Simulation summary

According to DFT (LDA), the point defect Na_{Hf} in tetragonal HfSrO3 (I4/mcm) (25% Na) (remark: doubtful: the moment doesn't fit the electron count, so bands are partly filled on this k-mesh) has a net spin moment of the cell of 1.102 μB and a largest spin moment on one atom of 0.269 μB. At the rVV10 level, Ge substituting for Bi in HBiSe2O6 (Cmc21) (1 in 4) (remark: doubtful) shows a net spin moment of the cell of 0.500 μB and a largest spin moment on one atom of 0.085 μB. According to DFT-PBEsol, the neutral point defect v_{O} (site 2 of 4) in Nb2SrKO6F (Immm) (44-atom cell) (remark: doubtful) has a net spin moment of the cell of 0.444 μB and a largest spin moment on one atom of 0.036 μB. According to HISS, Cu substituting for Mn in MnPtNi2N (P4/mmm) (1 in 8) has a net spin moment of the cell of 3.228 μB and a largest spin moment on one atom of 3.731 μB. According to HLE16, the point defect S_{O} (site 4 of 4) in barium ruthenium oxide (BaRuO4) (P21/c) (1 in 16) has a net spin moment of the cell of 8.006 μB and a largest spin moment on one atom of 1.082 μB. According to BLYP, the point defect Sn_{Sb} in potassium calcium cadmium antimonide (K2CaCdSb2) (P-4m2) (1 in 8) has a net spin moment of the cell of 0.997 μB and a largest spin moment on one atom of 0.459 μB. According to PBEsol+SOC, the point defect Cr_{Zn} in zinc-blende ZnS (F-43m) (1 in 16) has a net spin moment of the cell of 4 μB, a largest spin moment on one atom of 3.449 μB and a largest orbital moment on one atom, in size of 0.114 μB. According to SCAN, the point defect Pb_{Sc} in scandium carbide (Sc4C3) (I-43d) (1 in 16) has a net spin moment of the cell of 0.990 μB and a largest spin moment on one atom of 0.104 μB. According to r2SCAN+rVV10, the point defect Sb_{Se} (site 1 of 3) in PdGeSe3 (C2/m) (1 in 18) has a net spin moment of the cell of 1 μB and a largest spin moment on one atom of 0.331 μB. At the DFT-r2SCAN level, the point defect P_{O} in corundum-type Ga2O3 (1 in 24) shows a net spin moment of the cell of 1 μB and a largest spin moment on one atom of 0.370 μB. At the TM level, N substituting for O in Ba2LaTaO6 (R-3) (1 in 18) shows a net spin moment of the cell of 1 μB and a largest spin moment on one atom of 0.512 μB. According to DFT-r2SCAN, the point defect C_{O} in antiperovskite SnCa3O (Pm-3m) (1 in 8) (remark: doubtful: the moment doesn't fit the electron count, so bands are partly filled on this k-mesh) has a net spin moment of the cell of 1.25 μB and a largest spin moment on one atom of 0.267 μB. At the DSH level, a neutral Cu-on-As antisite in CuAsO4 (C2/c) (36-atom cell) shows a net spin moment of the cell of 4 μB and a largest spin moment on one atom of 1.022 μB. At the DFT-PBEsol level, the point defect Ga_{Fe} in rhombohedral FeBiO3 (R3c) (1 in 8) shows a net spin moment of the cell of 5 μB and a largest spin moment on one atom of 3.606 μB. According to DFT-PBEsol, the point defect Lu_{Ba} in barium lanthanum ruthenium oxide (Ba2LaRuO6) (P-1) (1 in 6) (remark: not the ground state) has a net spin moment of the cell of 8 μB. According to r2SCAN+D3(BJ)-ATM, the point defect Ga_{In} in double perovskite InOsCa2O6 (1 in 4) (remark: not the ground state) has a net spin moment of the cell of 12 μB and a largest spin moment on one atom of 1.608 μB. At the DFT-r2SCAN level, the point defect Ag_{Mn} in tau-AlMn (1 in 16) (remark: doubtful) shows a net spin moment of the cell of 40.78 μB. According to r2SCAN+rVV10, Mn substituting for Ge in hexagonal GeSb4Te7 (P-3m1) (1 in 4) has a net spin moment of the cell of 4.993 μB and a largest spin moment on one atom of 4.321 μB. According to DFT-PBEsol, Cl substituting for O in Cs3TeO3F3 (R3) (1 in 9) has a net spin moment of the cell of 1 μB and a largest spin moment on one atom of 0.155 μB. At the BLYP level, the neutral point defect O_{i} in lithium lanthanum ruthenium oxide (LiLa2RuO6) (P21/c) (40-atom cell) (remark: not the ground state) shows a net spin moment of the cell of 12 μB and a largest spin moment on one atom of 1.779 μB. At the DFT-r2SCAN level, the point defect Ta_{Mg} (site 2 of 2) in β-MoMgO4 (1 in 4) shows a net spin moment of the cell of 3 μB. According to DFT-HSE06, the point defect Ta_{Cr} in potassium lithium chromium oxide (KLiCrO4) (I-4) (1 in 4) has a net spin moment of the cell of 1 μB. According to r2SCAN+rVV10, the neutral point defect v_{O} (3-fold site) in manganese platinum oxide (MnPt3O6) (Cmmm) (30-atom cell) (remark: not the ground state; doubtful: the moment doesn't fit the electron count, so bands are partly filled on this k-mesh) has a net spin moment of the cell of 13.83 μB and a largest spin moment on one atom of 4.364 μB. At the DFT (LDA) level, the point defect P_{S} in Ga4Se3S (C2/m) (1 in 4) (remark: doubtful) shows a net spin moment of the cell of 0.286 μB and a largest spin moment on one atom of 0.093 μB. According to DFT-PBEsol, the point defect P_{O} (site 1 of 3) in NaH3N2C2O3 (P21/m) (1 in 12) has a net spin moment of the cell of 1 μB and a largest spin moment on one atom of 0.240 μB. According to DFT-PBEsol, the point defect Co_{Ag} (next to 7 Ag and 3 Te) in rubidium silver telluride (RbAg3Te2) (P-1) (1 in 18) has a net spin moment of the cell of 2 μB and a largest spin moment on one atom of 1.625 μB. According to r2SCAN0, the point defect Ag_{Zn} in potassium zinc antimonide (K4ZnSb2) (R-3m) (1 in 4) has a net spin moment of the cell of 1 μB and a largest spin moment on one atom of 0.256 μB. According to MS-B86bl, the neutral point defect As_{Mg} (site 1 of 3) in cesium magnesium cadmium arsenide (CsMg3CdAs3) (Pmm2) (32-atom cell) has a net spin moment of the cell of 0.999 μB and a largest spin moment on one atom of 0.204 μB. At the DFT (LDA) level, S substituting for I (site 2 of 2) in InSnI3 (Cmcm) (1 in 18) shows a net spin moment of the cell of 1 μB and a largest spin moment on one atom of 0.397 μB. According to DFT-PBEsol, the neutral point defect Pb_{Br} (site 2 of 2) in sodium lead manganese bromide (Na2PbMnBr6) (R3) (30-atom cell) has a net spin moment of the cell of 14 μB and a largest spin moment on one atom of 4.435 μB. At the DFT (LDA) level, a neutral Mn vacancy in HMnCl3 (P-1) (30-atom cell) (remark: not the ground state) shows a net spin moment of the cell of 23 μB and a largest spin moment on one atom of 4.295 μB. At the DFT-r2SCAN level, the point defect F_{O} (site 7 of 8) in lanthanum copper tungsten oxide (LaCuW2O8) (P-1) (1 in 16) shows a net spin moment of the cell of 1 μB and a largest spin moment on one atom of 0.384 μB.